Calculated properties

Within HSE06, NaRhTe2 (sodium rhodium telluride) in #166 is found to have a calculated least direct gap of 1.30 eV.